DFT results

According to DFT (PBEsol), rhombohedral Cd5S2SeTe2 in R3m (-1.5% uniaxial strain along [0001]) has an energy relative to the unstrained cell of 1.191 meV/atom and a uniaxial stress, positive in tension of -0.870 GPa.
At the PET-OMat-S (machine-learned potential) level, InGaAlSb3 in P3m1 (+0.5% biaxial strain in the (0001) plane) shows an energy relative to the unstrained cell of 0.451 meV/atom and a mean in-plane stress, positive in tension of 0.448 GPa.